DFT results

Crystal  Space group  Theory  Remark  Formation energy from the elements [eV per atom]
ordered W<sub>0.5</sub>Mo<sub>0.5</sub>GeSi  No. 8  SCAN  -  -0.2
BiTiSr<sub>2</sub>O<sub>6</sub>  No. 225  DFT-r2SCAN  doubtful: it includes the strain energy of another functional's geometry  -2.6
Ru<sub>2</sub>TaPt  No. 225  PET-OMAD-S (machine-learned potential)  -  0.0
Si5C2Ge2Sn  R3m  rSCAN  doubtful: it includes the strain energy of another functional's geometry  0.5
β-TaNO  No. 14  DFT-PBE  -  -2.1
NiMn<sub>2</sub>S<sub>2</sub>Se  No. 156  DFT-PBEsol  doubtful  -0.4
Hf<sub>2</sub>BiLiO<sub>6</sub>  No. 123  DFT-r2SCAN  -  -2.7
WTa<sub>4</sub>N<sub>5</sub>  No. 187  DFT-PBEsol  -  -1.1